Formula & Symmetry & Method & Formation energy from the elements [eV atom⁻¹] \\
\hline
NO$_{7}$Ta$_{2}$ & P-1 & r²SCAN+rVV10 & -2.22 \\
dimolybdenum pentasulfide (Mo$_{2}$S$_{5}$) & Cm & r²SCAN+rVV10 & -0.83 \\